Simulation summary

r2SCAN predicts that KPaVO₅ in C2/c has a N_V (300 K) of 4.4e+20 per cm³, a ΔE to next VB (same spin) of 0.00 eV and a ΔE to VB top of opposite spin of 2.92 eV.

r2SCAN+rVV10 gives Ca₂InBi₆ in C2/m a cell volume per atom of 30.9 Å3/atom.

HSE06 gives C₈H₁₆CuIN₂ in C222₁ a theoretical min. direct gap of 4.32 eV, a theoretical E_g^SOC of 4.27 eV and a theoretical minimum vertical band gap in the presence of SOC of 4.29 eV.

HSE06 gives Zn(BH₄)₂ in I4₁22 a theoretical min. direct gap of 6.67 eV and a theoretical E_g^SOC of 6.23 eV.